Computed values

Compound, Space group, Case, Method, Remark, Result
greenockite (cadmium sulfide), -, rhodium substituting for cadmium, r2SCAN+rVV10, the spin is unsure, "unpaired electrons (charge +2) 1; unpaired electrons (charge +1) 2; unpaired electrons (charge 0) 3; local moment on the Rh atom (charge +2, in its PAW sphere) 0.56 μB; local moment on the Rh atom (charge +1, in its PAW sphere) 1.21 μB; local moment on the Rh atom (charge 0, in its PAW sphere) 1.92 μB"
HfSiO4, I41/amd, interstitial N, r2SCAN, the spin is unsure; a lower state may be missing, unpaired electrons (charge -3) 0.0
zircon-type ZrSiO4, -, iridium substituting for silicon, r2SCAN, the spin is unsure, "unpaired electrons (charge -5) 0.0; local moment on the Ir atom (charge +3, in its PAW sphere) 0.77 μB; local moment on the Ir atom (charge +2, in its PAW sphere) 0.43 μB; local moment on the Ir atom (charge 0, in its PAW sphere) 0.64 μB; local moment on the Ir atom (charge -2, in its PAW sphere) 0.72 μB; local moment on the Ir atom (charge -4, in its PAW sphere) 0.76 μB"
Al1 In1 P2, "P-4m2, no. 115", arsenic substituting for indium, r2SCAN, -, "unpaired electrons (charge +2) 0.0; unpaired electrons (charge +1) 1; unpaired electrons (charge 0) 0.0; unpaired electrons (charge -1) 1; unpaired electrons (charge -2) 0.0; local moment on the As atom (charge +1, in its PAW sphere) 0.08 μB"
Cd1 Mg3 Te4, "P-43m, no. 215", "yttrium substituting for cadmium, atomically ordered alloy", r2SCAN+rVV10, -, unpaired electrons (charge +1) 0.0; unpaired electrons (charge 0) 1
MgZn7Se8, F-43m, "Nb on Zn's site, an ordered alloy, on the 4b site with 4 Se neighbours at a mean 2.47 Å", r2SCAN, the spin is unsure, "unpaired electrons (charge +3) 0.0; unpaired electrons (charge +2) 1; unpaired electrons (charge +1) 2; local moment on the Nb atom (charge +2, in its PAW sphere) 0.78 μB; local moment on the Nb atom (charge +1, in its PAW sphere) 1.45 μB"
MgZnSe2, P-4m2, "Ge on Se's site, an ordered alloy", r2SCAN+rVV10, the spin is unsure; a lower state may be missing, unpaired electrons (charge +4) 0.0
cristobalite-like germanium diselenide, "I-42d, no. 122", bismuth substituting for germanium, r2SCAN+rVV10, -, "unpaired electrons (charge +1) 0.0; unpaired electrons (charge 0) 1; unpaired electrons (charge -1) 0.0; local moment on the Bi atom (charge 0, in its PAW sphere) 0.00 μB"